Crystal  Space group  Functional  Remark  Formation energy per atom [eV atom⁻¹]
K5Rb3Se8Th2  P1, no. 1  PBEsol  -  -1.35
CGe7Si8  Pm, no. 6  HSE06  -  0.15
HfLi4Na4O8Sn  P-1, no. 2  MACE-MPA-0 (machine-learned potential)  -  -2.15
Cu3In2Pd3SbSn  Pm, no. 6  r²SCAN  -  -0.23
Rh10SiGe5  Pm  HSE06  -  -0.72
AgAs2LiRa  I-4m2, no. 119  r²SCAN  -  -0.76
Ba3SeSrTe3  Amm2, no. 38  PET-OMAD-S (machine-learned potential)  -  -1.80
La3CSb  P63/mmc  rev-vdW-DF2  doubtful: it includes the strain energy of another functional's geometry  -0.67
BaInPt2  R-3m, no. 166  r²SCAN  -  -0.79
GeTe2  P41212  HSE06  -  0.01
Co3Ag3Cu2  R3m  PET-OMat-S (machine-learned potential)  -  0.24
AgIn2NaTe4  I-42m, no. 121  LDA  -  -0.32
Pt3RhRu4  P4mm, no. 99  PBEsol  -  0.02
Mg2GeSe4  Fd-3m  WC  doubtful: it includes the strain energy of another functional's geometry  -0.74
Au2CuLa2Pt3  Cm, no. 8  PBEsol  -  -0.65
GeNb2Si2TaTi3  Amm2, no. 38  r2SCAN+SOC  doubtful: it includes the strain energy of another functional's geometry  -0.66